Calculated properties

crystal  space group  case  functional  remark  result
Zr2MoSi2  P4/mbm, no. 127  -  r2SCAN+SOC  -  ΔEf -0.85 eV atom⁻¹
HfZr3P4  Pm-3m, no. 221  -  mBEEF  -  density of states N(E) averaged over approximately EF ± 0.4 eV 0.445 states/eV per atom
ScHCl  R-3m, no. 166  substitutional tungsten impurity at the scandium site, 1 in every 8 substituted  r2SCAN  doubtful: it includes the strain energy of another functional's geometry  substitutional energy 5.79 eV
Sn2ZnO3  Pmmn, no. 59  -  optB86b-vdW  -  orientationally averaged effective hole mass (harmonic average) 0.587 m_e
LaScPt2Ge2  P-3m1  (10-10) surface, 15.1 Å film  r2SCAN  -  vacuum work function 4.65 eV
MgLaAu2Zn2  P-3m1, no. 164  -  MACE-MPA-0 (machine-learned potential)  -  atomic volume 21.0 Å^3/atom
TaNbWRu  F-43m, no. 216  -  HSE06  doubtful  density of states N(E) averaged over approximately EF ± 0.2 eV 0.225 states/eV per atom
Ba2Lu2O5  Ima2, no. 46  substitutional nitrogen impurity at the oxygen site (site 1 of 3), 1 in every 20 substituted  r2SCAN  -  net μ_spin per cell 1 μ_B; maximum local spin moment 0.702 μ_B